First-principles data

Q: What does r²SCAN give for hexagonal Na₂Pd₃Pb₄ [No. 191]?
A: The net magnetization is 0.00 Bohr magnetons per atom.